- ZnO, Mg-on-Zn substitution (Mg(Zn)), charge 0, C3v symmetry, local vibrational mode: the highest of 2, 2-fold degenerate, in a phonon gap: r²SCAN KE(defect Mg)/KE(mode) 0.38, KE(O)/KE(mode) for O at 1.96 Å from defect Mg (maximum over 3 such atoms) 0.06, fraction of the mode's kinetic energy on an O atom 1.96 Å from the defect's Mg (2nd largest fraction among 3 such atoms) 0.06, KE(O)/KE(mode) for O at 1.96 Å from defect Mg (3rd highest ratio of 3 such atoms) 0.06, largest single-atom fractional contribution to the kinetic energy of the mode among 3 nearby zinc atoms 0.05, mode kinetic energy fraction on the 2nd-largest contributor of 3 nearby Zn atoms 0.04
- short-circuited Ru(0001)/Pca2_1-Hf0.5Zr0.5O2(111)/Ru(0001) heterostructure, 6 cation planes thick, ordered alloy, hcp Ru strained to fit the film, abrupt single-domain model, polarization counted from cubic fluorite, with 1/2 F added for each outermost cation at its top interface, polarized toward the top interface, at the interface that the polarization points away from: r2SCAN+rVV10 (remark: not checked against measurements) 2D density of Hf(film)···Ru(electrode) close contacts 15.5 per nm², shortest distance from a film hafnium atom to an electrode ruthenium atom 3.01 Å, mean contact distance between the film's hafnium and the electrode's ruthenium atoms 3.43 Å
- diamond (C), Ag at a substitutional site (Ag(C)), neutral, 3 unpaired electrons, 1e20 defects/cm³: PBEsol (partly with r2SCAN force constants) + T-matrix and Boltzmann transport (remark: the same calculation in r2SCAN missed its lab check; leaves out scattering by the defect's spin or reorientation; from a small supercell, whose images affect the defect strongly) lattice thermal conductivity suppression (1 − κ_L/κ_L,0) at 300 K 78 %, increase in thermal resistivity at 300 K 1.5 m K/kW
- Ni in Fm-3m, N migration by the interstitial mechanism, path: the lowest for long-range travel: GGA-PBEsol (remark: the same calculation in RPBE missed its lab check) pressure derivative of the migration barrier, dE_m/dP 1.8 Å³, minimum ∂E_m/∂ε_biax over orientations, (111) plane, tensile strain positive -178 meV/%, dE_m/dε for in-plane biaxial strain, (111) plane (ε > 0 in tension, max. over orientations) 11 meV/%, strain coefficient of the migration energy under uniaxial tension along [100] -7 meV/%
- beta-Si3N4 in P6_3/m, No. 176, O-P pair (O(N)–P(Si)), charge +1, spin 1/2, on the N site with 3 Si at a mean 1.73 Å, about Cs symmetry, nucleus: O with 2 Si at 1.65 Å, part of the defect, 3.04 Å from the atom with the most spin: r2SCAN on HSE06 geometries (remark: this charge is never the stable one; in a test radical the isotropic part was over 25% off the all-electron value) Fermi contact hyperfine coupling a_iso of ¹⁷O 0.67 MHz, ¹⁷O dipolar hyperfine coupling T (A∥ = a_iso + 2T) -0.12 MHz
- a Si dangling bond (backed by three Si) near the interface of HfO2 on Si(001), 0.6 Å into the Si from interface 1, the upper (001) face of Si against HfO2: HISS (remark: one site in one model; the same calculation in HSE06 failed its lab check) E_t − E_v (0/-1), Si 1.19 eV
- CoSi2 in Fm-3m, free-standing 0.71 nm thick (100) film, 5 atomic layers, both faces Si-terminated, with 7.1 Cl atoms/nm² adsorbed in an ordered layer on the top face, 300 K, current along [011]: r²SCAN (remark: not checked against measurements) Sharvin conductance per unit width 6.64 G₀/nm, ballistic conductance per unit cross-sectional area 0.726 ×10¹⁵ S/m², conductance per unit cross section relative to bulk in the ballistic limit 0.909, fraction of bulk conductivity at the same constant scattering time 0.745, ballistic conductance normalised by that of the bare film for the same transport direction 0.926
- single Ag adatom on a (1×1) Ag monolayer on Mo(110): transition-state theory on RPBE with r2SCAN+rVV10's prefactor (remark: not checked against measurements; the clean slab's structure differs between functionals; the added element's arrangement is assumed; only a scale, as the barrier is under 3 kT) adatom hop rate per path along the easy diffusion direction at 400 °C 1.1e+11 s⁻¹
- the reaction HCOOH* → COOH* + H* on Ru(0001) precovered with 1.9 (EtCp) per nm², 1.59 nm² cell: optB88-vdW//rev-vdW-DF2 (remark: not checked against measurements) ΔE_rxn (species adsorbed separately) -0.69 eV
- pristine (001) facet of C54-type TiSi2, N atom (in C2H6N; bonded to 2 C, and to Si of the surface) of reacted Sn(NMe2)4 (split into C2H6NSn (on Si and Ti), 2 × C2H6N (on Ti) and C2H6N (on Si)), coverage 0.64 per nm²: r2SCAN ΔSCF on r2SCAN+rVV10 geometries (remark: its lab check passed, but had no case like this; the thin slab distorts; the surface is metastable, as it has a lower form; other products may be lower) Fermi-referenced N 1s XPS binding energy calibrated to a single measured peak 398.51 eV
- bare Rh(111) slab, C atom (bonded to 3 H and Al, and to Rh of the surface) of intact adsorbed AlMe2(OiPr), coverage 1.01 per nm²: RPBE ΔSCF on r2SCAN+rVV10 geometries (remark: its lab check passed, but had no case like this; partly dissociated, with a bond stretched by over 18%; at best metastable, as a reacted form is lower) Fermi-referenced C 1s XPS binding energy calibrated to a single measured peak 283.67 eV
- the aqueous cleavage of the Si-O bond of Si(OSiH3)2F-OSiH3 (a cluster model of SiO2) by OH⁻, 3 further explicit waters, etchant at 1 mol/L, associative path: DLPNO-CCSD(T)/CBS//B3LYP-D4 plus ωB97M-V/SMD solvation (remark: this method missed its lab check; no saddle was found, so a constrained structure stands in for it) activation free energy from the separated reactants to the first transition state (Si–O bond formation) at 25 °C 48.7 kJ mol⁻¹